Calculated properties

bare TiN(100) vs. a-SiO2, σ(OH) = 4.1 nm⁻², initial uptake of ZrCl4 after the inhibitor butanethiol (100 Pa; a full layer wherever it stays), precursor at 10 Pa
functional: transition-state theory on optB88-vdW//r2SCAN+rVV10 (no better than guessing on published processes)
remark: r2SCAN+rVV10 missed its lab check on sticking probabilities; first steps on ideal surfaces, not a film's selectivity; one patch of a glass that a learned potential made; the limits are for a further step that takes 1 s or no time; the slab has a lower form; this approach missed its lab check on selectivity; uptake on TiN(100) is rough
lower limit of log10 of the uptake rate on TiN(100) over that on SiO2 (150 °C): -36.5
lower limit of log10 of the uptake rate on TiN(100) over that on SiO2 (250 °C): -30.3
lower limit of log10 of the uptake rate on TiN(100) over that on SiO2 (350 °C): -25.9
upper limit of log10 of the uptake rate on TiN(100) over that on SiO2 (150 °C): -34.3
upper limit of log10 of the uptake rate on TiN(100) over that on SiO2 (250 °C): -28.5
upper limit of log10 of the uptake rate on TiN(100) over that on SiO2 (350 °C): -24.5